At the PBEsol level, a neutral Si self-interstitial in GeSi₃ (Amm2, #38) (32-atom supercell at +0.75% (112̄0) epitaxial strain) shows a largest shift of a host atom of 2.259 Å. At the PBEsol level, a neutral Mg self-interstitial in Ba₄Mg₂In₂Si₃Ge (Fmm2, #42) (supercell of 24 atoms) shows a largest shift of a host atom of 0.613 Å.